Relaxed structures from a DFT study of Li on Ga's site at the threading screw (c-type) dislocation in GaN (P63mc)

They can include metastable forms and reference structures, such as a clean host or a free molecule. Learned potentials proposed many of the starting structures, and made any amorphous part.

The defect in the dipole's cell (Ga335LiN336, charge -2), relaxed in r2SCAN:
672
Lattice="17.5781 -19.2567 2.5678 20.6375 19.2567 -2.5087 0 0 10.3674" pbc="T T T"
N 15.366 13.305 -1.364
N 16.959 10.536 -1.326
N 23.304 10.573 -1.304
N 24.889 13.334 -1.288
N 20.131 10.555 -1.236
N 18.532 13.318 -1.169
N 21.711 13.33 -1.15
N 23.283 16.095 -0.978
Ga 13.75 8.697 -0.911
Ga 26.518 8.73 -0.901
N 20.1 16.088 -0.925
Ga 15.336 11.459 -0.785
Ga 15.348 5.946 -0.657
Ga 24.916 5.997 -0.701
Ga 16.939 8.704 -0.677
Ga 23.323 8.733 -0.674
Ga 24.92 11.478 -0.733
Ga 20.133 8.717 -0.597
Ga 18.526 11.464 -0.606
Ga 21.721 11.474 -0.592
Ga 18.546 5.96 -0.512
Ga 21.739 5.97 -0.525
Ga 16.913 14.216 -0.544
Ga 23.311 14.223 -0.501
Ga 23.357 3.22 -0.375
Ga 20.111 14.216 -0.443
Ga 16.964 3.208 -0.331
Ga 20.161 3.217 -0.291
N 4.244 3.235 -0.242
Ga 18.488 16.959 -0.211
Ga 21.687 16.964 -0.208
Ga 12.202 0.46 0.021
Ga 15.396 0.464 -0.011
Ga 18.588 0.466 -0.005
Ga 21.779 0.474 -0.008
N 32.804 3.212 0.024
N 7.491 3.223 0.064
N 9.262 0.384 0.238
Ga 2.624 2.285 0.243
Ga 23.41 -2.268 0.354
Ga 5.822 2.283 0.361
Ga 34.441 2.26 0.408
Ga 13.832 -2.283 0.481
Ga 26.594 -2.219 0.546
N 9.05 5.941 0.505
N 31.228 5.968 0.467
N 29.583 3.19 0.623
Ga 31.235 2.192 0.661
N 10.62 8.694 0.697
N 29.655 8.735 0.726
Ga 24.992 -5.016 0.763
N 8.948 -3.143 0.779
N 10.738 3.207 0.811
N 7.428 -5.919 0.919
Ga 12.246 -5.022 0.907
Ga 10.636 -2.244 0.939
Ga 9.048 2.381 0.876
Ga 7.391 5.028 0.877
Ga 32.858 5.005 0.85
N 28.063 5.968 0.9
N 12.222 5.937 0.975
N 13.792 8.691 1.045
Ga 10.65 -7.768 1.138
Ga 26.568 -7.789 1.072
N 26.483 8.736 1.055
Ga 28.141 -5.013 1.166
N 31.348 -3.157 1.173
N 29.309 -0.29 1.237
Ga 8.986 7.775 1.151
N 15.382 11.45 1.169
N 24.895 11.5 1.222
N 5.809 -3.162 1.321
N 26.485 3.186 1.283
Ga 29.7 4.995 1.288
N 15.373 5.916 1.3
N 24.894 5.966 1.253
N 16.961 8.689 1.277
N 23.307 8.729 1.28
N 18.545 11.469 1.348
Ga 9.062 -4.984 1.363
N 13.803 3.132 1.438
Ga 10.583 5.02 1.393
N 18.552 5.932 1.443
N 21.729 5.949 1.43
N 20.134 8.709 1.357
N 21.718 11.484 1.362
N 16.961 14.233 1.41
Ga 7.475 -7.769 1.494
Ga 29.737 -7.791 1.451
Ga 29.66 -2.232 1.546
Ga 12.163 7.783 1.54
Ga 28.112 7.794 1.527
N 20.127 14.238 1.511
N 23.302 14.253 1.454
N 34.492 -3.164 1.559
N 16.976 3.162 1.626
N 23.334 3.18 1.582
Ga 31.305 -5.018 1.702
N 7.161 -0.371 1.67
N 28.091 0.315 1.674
N 20.158 3.176 1.665
Ga 13.751 10.536 1.656
Ga 26.519 10.563 1.71
N 18.533 16.994 1.742
N 21.704 17 1.747
Ga 5.871 -5.031 1.787
N 4.158 -0.391 1.816
Ga 28.103 2.23 1.763
Ga 26.526 5.046 1.775
Ga 15.346 7.78 1.844
Ga 24.926 7.81 1.833
Ga 7.392 -2.253 1.894
N 1.012 -0.409 1.871
N 32.83 -0.369 1.921
N 15.419 0.391 1.945
N 24.986 0.39 1.917
Ga 13.754 5.024 1.869
Ga 16.939 10.533 1.903
Ga 23.326 10.561 1.925
Ga 15.342 13.276 1.865
Ga 24.922 13.318 1.939
N 36.047 -0.409 1.951
N 12.255 0.287 1.977
N 18.597 0.414 1.951
N 21.783 0.418 1.95
Ga 18.542 7.79 1.997
Ga 21.736 7.802 1.994
Ga 20.131 10.549 1.993
Ga 12.233 2.216 2.056
Ga 16.954 5.038 2.095
Ga 23.343 5.05 2.059
Ga 18.524 13.294 2.06
Ga 21.721 13.304 2.079
Ga 4.239 -2.281 2.197
N 20.214 -2.331 2.248
Ga 32.853 -2.283 2.198
N 2.613 2.348 2.199
Ga 24.953 2.289 2.224
Ga 20.151 5.046 2.152
Ga 23.312 16.056 2.247
N 15.391 -16.031 2.322
N 18.604 -16.026 2.263
N 17.022 -2.339 2.273
N 23.416 -2.334 2.315
Ga 8.805 0.341 2.315
Ga 15.388 2.285 2.315
N 5.8 2.376 2.31
Ga 20.11 16.043 2.301
N 13.841 -2.362 2.433
Ga 18.576 2.295 2.387
Ga 21.767 2.301 2.372
N 34.429 2.337 2.367
N 16.998 -13.291 2.51
N 20.209 -13.289 2.516
N 18.617 -5.073 2.479
N 21.816 -5.07 2.521
N 26.646 -2.377 2.543
N 18.607 -10.551 2.608
N 17.012 -7.814 2.629
N 20.214 -7.811 2.613
N 15.422 -5.08 2.582
Ga 2.589 0.459 2.602
Ga 5.711 0.471 2.592
N 31.19 2.37 2.648
N 13.788 -13.29 2.66
N 23.422 -13.296 2.695
N 15.403 -10.552 2.686
N 21.814 -10.552 2.684
N 23.414 -7.811 2.748
N 25.014 -5.068 2.72
Ga 17.018 -0.455 2.693
Ga 26.612 -0.47 2.702
Ga 20.202 -0.448 2.687
Ga 23.4 -0.438 2.696
Ga 34.436 0.435 2.722
Ga 37.634 0.45 2.687
Ga 17.003 -16.977 2.819
N 13.814 -7.814 2.794
Ga 13.853 -0.461 2.752
Ga 31.223 0.463 2.8
N 8.961 2.266 2.832
N 7.419 5.053 2.83
N 32.835 5.063 2.805
N 25.015 -10.561 2.915
N 12.2 -10.534 2.908
N 12.234 -5.089 2.86
N 10.681 -2.422 2.899
N 26.605 -7.811 3.028
Ga 18.628 -3.201 2.969
Ga 21.82 -3.191 2.997
Ga 4.195 3.208 2.984
Ga 15.408 -14.232 3.134
Ga 18.601 -14.225 3.068
N 10.61 -7.768 3.096
N 28.213 -5.07 3.12
Ga 15.452 -3.21 3.064
Ga 10.72 -0.536 3.108
N 9.03 7.755 3.109
Ga 21.789 -14.224 3.153
Ga 17.013 -11.474 3.24
Ga 20.2 -11.468 3.242
Ga 17.034 -5.961 3.2
Ga 20.218 -5.952 3.174
Ga 25.02 -3.175 3.16
Ga 32.832 3.167 3.233
N 29.629 5.043 3.249
Ga 15.431 -8.722 3.341
Ga 18.617 -8.714 3.255
Ga 21.801 -8.709 3.319
Ga 23.402 -5.945 3.299
N 9.009 -4.99 3.324
Ga 7.373 3.174 3.276
Ga 13.822 -11.476 3.389
Ga 23.384 -11.471 3.403
N 29.787 -7.807 3.407
Ga 13.857 -5.974 3.383
Ga 12.306 -3.24 3.364
N 10.626 4.964 3.355
Ga 24.979 -8.714 3.533
N 7.431 -7.751 3.452
N 29.899 -2.36 3.451
N 12.205 7.741 3.498
N 28.065 7.803 3.485
Ga 12.238 -8.707 3.568
Ga 26.572 -5.95 3.594
N 13.792 10.512 3.612
Ga 10.645 -11.475 3.674
Ga 10.655 -5.934 3.726
N 31.398 -5.053 3.657
N 5.841 -4.979 3.746
Ga 28.194 -3.221 3.701
N 27.935 2.282 3.723
N 26.45 5.063 3.729
Ga 8.978 5.92 3.729
Ga 31.279 5.939 3.69
N 26.485 10.571 3.665
Ga 29.619 3.2 3.833
N 13.797 4.979 3.827
N 15.378 7.755 3.799
N 24.889 7.815 3.786
N 15.388 13.27 3.816
Ga 9.061 -8.698 3.896
Ga 28.151 -8.716 3.868
N 7.426 -2.173 3.853
N 21.722 7.795 3.947
Ga 10.572 8.692 3.924
N 16.968 10.523 3.856
N 20.134 10.553 3.947
N 23.307 10.57 3.879
N 24.891 13.332 3.896
Ga 29.741 -5.963 4.037
Ga 9.079 -3.166 3.983
N 12.243 2.173 4.001
Ga 10.567 3.134 4.004
N 16.968 5.006 4.049
N 23.302 5.035 4.013
N 18.553 7.774 3.951
Ga 29.699 8.717 3.952
N 18.54 13.313 4.014
N 21.714 13.328 4.033
Ga 7.475 -5.931 4.146
N 20.14 5.023 4.105
Ga 28.102 5.966 4.132
N 4.249 -2.235 4.153
N 32.957 -2.245 4.154
N 24.865 2.264 4.178
Ga 12.156 5.926 4.202
N 23.287 16.094 4.205
N 15.386 2.243 4.269
N 18.562 2.26 4.341
N 21.728 2.268 4.326
Ga 13.75 8.692 4.273
Ga 26.519 8.727 4.283
N 20.11 16.086 4.258
Ga 15.346 11.44 4.399
Ga 31.322 -3.259 4.461
Ga 5.89 -3.178 4.545
N 5.846 0.531 4.525
Ga 26.484 3.26 4.504
Ga 15.348 5.944 4.527
Ga 24.917 5.99 4.481
Ga 16.942 8.697 4.507
Ga 23.325 8.73 4.509
Ga 24.921 11.476 4.45
N 16.985 -0.492 4.649
N 20.172 -0.486 4.642
N 2.642 0.499 4.555
N 37.677 0.491 4.641
Ga 20.134 8.715 4.586
Ga 18.529 11.46 4.577
Ga 21.724 11.472 4.592
Ga 16.918 14.209 4.634
Ga 29.928 -0.79 4.682
N 13.781 -0.509 4.708
N 23.341 -0.486 4.652
N 26.483 -0.48 4.673
N 34.524 0.494 4.676
Ga 13.748 3.195 4.661
Ga 18.546 5.958 4.672
Ga 21.737 5.972 4.659
Ga 20.115 14.215 4.74
Ga 23.313 14.222 4.683
N 16.996 -16.919 4.776
Ga 34.49 -3.218 4.78
Ga 28.103 0.541 4.792
N 31.438 0.543 4.753
Ga 23.338 3.227 4.811
N 18.605 -3.228 4.925
Ga 7.504 -0.406 4.908
N 4.246 3.236 4.942
Ga 16.961 3.208 4.853
Ga 20.155 3.217 4.893
N 18.6 -14.178 5.022
N 15.398 -3.232 5.021
N 21.809 -3.226 4.954
Ga 4.252 -0.452 5.049
Ga 18.501 16.956 4.974
Ga 21.693 16.964 4.976
N 15.399 -14.184 5.089
N 21.797 -14.172 5.107
N 20.217 -5.967 5.129
N 25.018 -3.218 5.121
Ga 1.051 -0.463 5.1
N 10.466 -0.407 5.09
Ga 24.939 0.491 5.135
N 17.004 -11.445 5.194
N 20.207 -11.442 5.196
N 18.611 -8.706 5.209
N 17.009 -5.968 5.155
Ga 32.934 -0.482 5.167
Ga 36.089 -0.475 5.178
Ga 12.201 0.459 5.205
Ga 15.394 0.464 5.173
Ga 18.585 0.466 5.179
Ga 21.77 0.474 5.176
N 7.492 3.224 5.248
N 32.827 3.241 5.192
N 13.801 -11.447 5.343
N 15.406 -8.706 5.296
N 21.816 -8.709 5.274
N 13.799 -5.961 5.339
N 23.424 -5.969 5.255
N 12.17 -3.205 5.328
N 23.408 -11.458 5.357
N 9.263 0.384 5.422
Ga 2.627 2.286 5.427
Ga 15.396 -16.066 5.548
Ga 18.59 -16.054 5.491
N 12.2 -8.698 5.525
N 25.012 -8.734 5.489
N 26.614 -5.993 5.548
Ga 17.018 -2.285 5.502
Ga 20.209 -2.281 5.476
Ga 23.402 -2.266 5.543
Ga 5.824 2.283 5.545
N 10.607 -11.458 5.631
N 28.206 -3.255 5.615
Ga 34.452 2.269 5.587
N 31.231 5.975 5.648
Ga 17.002 -13.307 5.738
Ga 20.189 -13.299 5.745
N 10.592 -5.931 5.685
Ga 18.62 -5.035 5.708
Ga 21.81 -5.027 5.75
Ga 13.831 -2.284 5.665
N 9.051 5.942 5.689
Ga 18.606 -10.546 5.837
N 28.197 -8.747 5.825
Ga 20.209 -7.787 5.842
Ga 15.432 -5.039 5.812
Ga 26.602 -2.246 5.772
Ga 31.265 2.274 5.846
N 29.578 3.219 5.782
Ga 13.815 -13.314 5.882
Ga 23.373 -13.307 5.921
Ga 15.419 -10.552 5.914
Ga 21.793 -10.544 5.913
N 9.019 -8.694 5.853
Ga 17.021 -7.793 5.859
Ga 24.998 -5.01 5.944
N 10.62 8.694 5.881
N 29.654 8.738 5.909
Ga 13.834 -7.792 6.024
Ga 23.397 -7.784 5.976
N 29.796 -5.985 5.992
N 8.949 -3.144 5.962
N 10.738 3.208 5.995
Ga 32.869 5.025 6.035
Ga 24.977 -10.56 6.143
Ga 12.234 -10.548 6.134
N 7.428 -5.921 6.103
Ga 12.246 -5.023 6.091
Ga 10.636 -2.245 6.123
Ga 9.049 2.382 6.061
Ga 7.392 5.028 6.061
N 28.057 5.975 6.087
N 12.222 5.937 6.158
N 13.792 8.691 6.229
N 26.48 8.741 6.239
Ga 10.649 -7.771 6.322
Ga 26.566 -7.792 6.256
Ga 28.152 -5.005 6.348
Ga 8.986 7.775 6.335
N 31.42 -3.246 6.413
N 26.433 3.222 6.444
N 24.883 5.98 6.434
N 15.385 11.443 6.355
N 24.894 11.502 6.406
Ga 9.062 -4.985 6.547
N 5.811 -3.163 6.505
Ga 29.705 5.016 6.475
N 15.373 5.916 6.484
N 16.961 8.687 6.461
N 20.133 8.71 6.541
N 23.303 8.733 6.463
N 18.546 11.466 6.532
N 21.717 11.486 6.545
Ga 29.736 -7.799 6.632
N 13.803 3.132 6.622
Ga 10.583 5.02 6.577
N 18.551 5.932 6.627
N 21.725 5.951 6.614
N 16.964 14.228 6.591
N 23.301 14.254 6.638
Ga 7.475 -7.771 6.677
N 34.523 -3.17 6.737
Ga 29.842 -1.994 6.739
Ga 12.163 7.783 6.723
Ga 28.11 7.801 6.713
N 20.127 14.239 6.695
N 16.975 3.162 6.81
N 20.155 3.177 6.849
N 23.325 3.185 6.768
Ga 13.751 10.536 6.839
Ga 31.327 -5.065 6.899
N 7.162 -0.371 6.854
N 28.156 0.422 6.94
Ga 26.518 10.567 6.894
N 18.536 16.993 6.928
N 21.704 17.001 6.931
Ga 5.872 -5.032 6.971
N 4.16 -0.392 7
Ga 28.065 2.35 6.975
Ga 26.511 5.069 6.965
Ga 15.345 7.78 7.027
Ga 24.922 7.818 7.017
Ga 7.393 -2.254 7.077
N 1.016 -0.41 7.056
N 32.845 -0.383 7.128
N 36.054 -0.411 7.138
N 15.419 0.391 7.129
N 18.596 0.414 7.135
N 21.783 0.419 7.133
N 24.981 0.407 7.096
Ga 13.754 5.024 7.053
Ga 16.941 10.53 7.088
Ga 23.325 10.564 7.109
Ga 15.349 13.267 7.05
Ga 24.921 13.319 7.123
N 12.255 0.287 7.161
Ga 12.233 2.217 7.24
Ga 23.339 5.055 7.244
Ga 18.542 7.789 7.182
Ga 21.735 7.804 7.178
Ga 20.131 10.549 7.177
Ga 18.526 13.292 7.242
Ga 16.954 5.038 7.279
Ga 20.15 5.047 7.336
Ga 21.721 13.305 7.262
N 18.609 -16.024 7.446
Ga 4.241 -2.281 7.381
N 20.215 -2.33 7.433
Ga 32.882 -2.313 7.38
N 2.616 2.348 7.383
Ga 24.945 2.303 7.423
Ga 23.311 16.057 7.432
N 15.401 -16.024 7.505
N 17.022 -2.339 7.457
N 23.42 -2.328 7.502
Ga 8.805 0.341 7.499
Ga 15.388 2.285 7.499
N 34.443 2.342 7.548
N 5.802 2.376 7.494
Ga 20.112 16.044 7.486
N 13.841 -2.362 7.617
N 29.34 -0.083 7.649
Ga 18.574 2.295 7.571
Ga 21.763 2.302 7.557
N 17.002 -13.288 7.693
N 20.211 -13.287 7.7
N 18.618 -5.073 7.662
N 21.818 -5.067 7.705
N 26.661 -2.351 7.732
N 13.794 -13.282 7.839
N 18.609 -10.549 7.791
N 17.013 -7.812 7.812
N 20.215 -7.809 7.796
N 15.423 -5.08 7.766
Ga 2.591 0.459 7.786
Ga 5.712 0.471 7.776
N 31.244 2.473 7.823
N 23.423 -13.295 7.879
N 21.815 -10.55 7.868
N 15.405 -10.549 7.868
N 23.417 -7.806 7.931
N 25.019 -5.057 7.901
Ga 13.853 -0.46 7.936
Ga 17.018 -0.455 7.877
Ga 20.203 -0.448 7.872
Ga 23.404 -0.433 7.887
Ga 26.614 -0.418 7.939
Ga 34.445 0.438 7.91
Ga 37.638 0.45 7.872
Ga 31.27 0.58 7.917
Ga 17.009 -16.975 8.001
N 13.815 -7.813 7.978
N 12.234 -5.089 8.044
N 8.962 2.267 8.016
N 7.42 5.054 8.014
N 32.858 5.096 7.991
N 25.016 -10.558 8.099
N 12.201 -10.531 8.09
N 10.681 -2.421 8.083
N 26.607 -7.804 8.213
Ga 15.452 -3.21 8.247
Ga 18.629 -3.201 8.153
Ga 21.823 -3.188 8.182
Ga 4.197 3.208 8.168
Ga 15.412 -14.227 8.316
Ga 18.603 -14.223 8.251
Ga 21.79 -14.223 8.337
N 10.609 -7.767 8.28
N 28.22 -5.057 8.311
Ga 25.032 -3.16 8.346
Ga 10.72 -0.535 8.292
N 9.031 7.757 8.292
Ga 17.015 -11.472 8.423
Ga 20.202 -11.467 8.426
Ga 18.618 -8.712 8.438
Ga 17.035 -5.96 8.384
Ga 20.22 -5.95 8.358
Ga 32.873 3.211 8.43
N 29.654 5.084 8.432
Ga 15.433 -8.719 8.524
Ga 21.803 -8.706 8.502
Ga 23.407 -5.939 8.48
N 9.009 -4.989 8.508
Ga 12.306 -3.24 8.548
Ga 7.375 3.175 8.46
N 10.627 4.965 8.539
Ga 13.826 -11.469 8.571
Ga 23.385 -11.469 8.587
N 29.786 -7.806 8.591
N 7.431 -7.749 8.635
Ga 13.857 -5.973 8.566
Ga 24.981 -8.71 8.716
N 29.936 -2.329 8.741
N 12.205 7.744 8.682
N 28.067 7.815 8.669
Ga 12.239 -8.704 8.751
Ga 26.574 -5.94 8.771
Ga 28.225 -3.198 8.833
N 13.791 10.519 8.795
N 26.483 10.574 8.85
Ga 10.647 -11.468 8.857
Ga 10.655 -5.933 8.909
N 31.403 -5.077 8.853
N 5.84 -4.978 8.929
N 27.989 2.41 8.858
N 26.445 5.089 8.915
Ga 8.979 5.921 8.913
Ga 31.295 5.962 8.875
N 7.426 -2.173 9.036
Ga 29.644 3.238 9.025
N 13.798 4.98 9.011
N 15.377 7.758 8.983
N 24.885 7.823 8.971
Ga 9.061 -8.695 9.08
Ga 28.151 -8.715 9.052
N 18.55 7.778 9.135
N 21.721 7.796 9.132
Ga 10.573 8.695 9.108
Ga 29.701 8.723 9.136
Ga 29.74 -5.965 9.224
Ga 9.078 -3.165 9.167
N 12.244 2.174 9.185
Ga 10.568 3.135 9.188
N 16.969 5.008 9.233
N 23.305 5.035 9.198
Ga 7.474 -5.93 9.33
N 32.98 -2.261 9.332
N 4.248 -2.234 9.337
N 20.14 5.024 9.289
Ga 28.109 5.974 9.309
N 24.9 2.267 9.374
Ga 12.156 5.928 9.385
N 15.388 2.244 9.453
N 18.566 2.262 9.526
N 21.738 2.27 9.51
Ga 31.355 -3.27 9.604
Ga 29.673 -0.574 9.602
Ga 5.89 -3.177 9.729
N 2.636 0.498 9.739
N 5.844 0.531 9.709
Ga 26.533 3.274 9.683
N 16.987 -0.491 9.832
N 20.176 -0.484 9.826
N 23.351 -0.481 9.841
N 26.505 -0.544 9.841
N 37.661 0.49 9.827
Ga 13.749 3.196 9.844
N 13.782 -0.508 9.892
N 31.323 0.473 9.857
N 34.481 0.484 9.863
N 17.003 -16.919 9.959
Ga 34.5 -3.224 9.968
N 18.607 -3.227 10.109
N 21.813 -3.226 10.138
Ga 7.503 -0.406 10.092
Li 27.788 0.816 10.102
N 18.603 -14.177 10.206
N 15.399 -3.23 10.204
Ga 4.249 -0.451 10.233
N 15.406 -14.18 10.273
N 21.799 -14.172 10.29
N 17.011 -5.966 10.338
N 20.217 -5.966 10.313
N 25.022 -3.237 10.304
Ga 1.043 -0.462 10.283
Ga 32.868 -0.497 10.311
N 10.466 -0.407 10.274
Ga 24.994 0.454 10.314
N 17.008 -11.443 10.378
N 20.208 -11.442 10.379
N 18.613 -8.705 10.392
N 23.423 -5.973 10.437
Ga 36.066 -0.474 10.36
N 23.409 -11.457 10.541
N 13.809 -11.434 10.526
N 15.408 -8.701 10.479
N 21.816 -8.71 10.457
N 13.8 -5.958 10.523
N 12.171 -3.203 10.512
Ga 15.407 -16.063 10.731
Ga 18.594 -16.053 10.675
N 12.203 -8.691 10.708
N 25.015 -8.731 10.672
N 26.617 -5.984 10.729
Ga 17.019 -2.284 10.685
Ga 20.213 -2.279 10.659
N 10.615 -11.439 10.814
N 28.24 -3.234 10.804
Ga 17.008 -13.304 10.922
Ga 20.191 -13.298 10.929
N 10.592 -5.928 10.869
Ga 18.621 -5.034 10.892
Ga 21.811 -5.027 10.933
Ga 18.608 -10.545 11.021
N 9.02 -8.688 11.036
N 28.2 -8.741 11.009
Ga 17.023 -7.79 11.043
Ga 20.21 -7.786 11.026
Ga 15.433 -5.037 10.996
Ga 13.832 -13.296 11.07
Ga 23.375 -13.306 11.105
Ga 15.425 -10.545 11.099
Ga 21.794 -10.544 11.096
Ga 13.836 -7.788 11.208
Ga 23.396 -7.786 11.16
N 29.792 -5.973 11.179
Ga 24.979 -10.558 11.327
Ga 12.241 -10.538 11.318
